Q: What does DFT (PBEsol) give for neutral Te on the Hg site in HgCd2Te3 in P-4m2 (24-atom supercell, elemental reference states)?
A: The formation enthalpy is 1.50 eV.

Q: What does DFT (r2SCAN) give for Ag-site Hg (10-fold site) in AgSrO2 in C2/m (1-in-6 replacement)?
A: The a is 7.248 angstrom, the b is 9.582 angstrom, the unit-cell parameter c is 3.586 angstrom and the per-atom volume change ΔV/V0 is 0.997 %.

Task: estimate the SCAN+rVV10 result for Cr-site Zn in cubic chromium nitride (1-in-16 replacement) (remark: not the ground state).
Answer: electronic density of states near the Fermi level (within about 0.4 eV) 0.406 states/eV per atom, spin polarization near the Fermi level 89.05 %, net spin magnetisation per cell 43.79 μ_B and largest single-site spin moment (m_max) 2.808 μ_B

Task: estimate the MVS result for the (110) surface of Mn2Ta2O7 in C2/m (10.5 Å film) (remark: not the ground state).
Answer: net magnetization 0.91 μ_B/atom

Task: estimate the mBEEF result for neutral Bi on the Tl site (site 1 of 2) in BiTl2YS4 in P2/m (32-atom supercell, elemental reference states) (remark: doubtful: it includes the strain energy of another functional's geometry).
Answer: formation enthalpy 2.33 eV

Task: estimate the HSE06+D3 result for In6AlGaSe6S2 in P1.
Answer: energy of mixing ΔE_mix (reference states: In3GaSe3S and In3AlSe3S, both in space group Cm) -0.289 meV/atom

Q: What does GAM give for neutral Sn on the Pt site (site 2 of 4) in SnPt9Zr2 in P4/mmm (24-atom supercell, elemental reference states) (remark: doubtful: it includes the strain energy of another functional's geometry)?
A: The formation enthalpy is 2.10 eV.

Q: What does DFT-LDA give for neutral Ge on the Sn site (next to 3 Ge and 1 Sn) in ordered Sn0.25Si0.25Ge0.5 in Pm (32 atoms per supercell)?
A: The calculated E_gap (HOMO-LUMO) is 0.000 eV.

Q: What does hybrid DFT (HSE06) give for La-site Sc in TaLaBa2O6 in C2/m (1-in-4 replacement)?
A: The calculated max. energy gap near EF is 4.878 eV and the calculated E_gap (HOMO-LUMO) is 4.878 eV.

Q: What does hybrid DFT (HSE06) give for a (010)-oriented BiAuPtBaSb surface in P21/m (t_film = 7.2 Å) (remark: doubtful)?
A: The electronic density of states near the Fermi level (within about 0.2 eV) is 0.417 states/eV per atom.

Task: estimate the DFT (PBEsol) result for a (100)-oriented Co2Sc2Si surface in C2/c (t_film = 12.7 Å).
Answer: WF 3.74 eV

Task: estimate the hybrid DFT (HSE06) result for a neutral As vacancy (site 1 of 2) in In3PAs2 in P21 (24-atom cell, from the pure elements) (remark: doubtful: it includes the strain energy of another functional's geometry).
Answer: formation enthalpy 2.88 eV